Computed values

compound & symmetry & case & functional & remark & smallest-magnitude principal value of the ⁵³Cr hyperfine tensor [MHz] & second-strongest principal component of the chromium-53 hyperfine interaction [MHz] & ⁵³Cr A-tensor principal component of largest magnitude [MHz] & core-polarisation term in a$_{iso}$(⁵³Cr) [MHz] \\
\hline
diamond cubic Si & Fd-3m & Cr on Si's site, charge -1, spin 3/2, about C3v symmetry, nucleus: Cr with 4 Si at 2.43 Å, part of the defect and with the most spin & HSE06 & transition-metal guests' couplings missed their lab check; the orbital term is left out, and may be large & 1.59 & 13.2 & 13.2 & 63.7 \\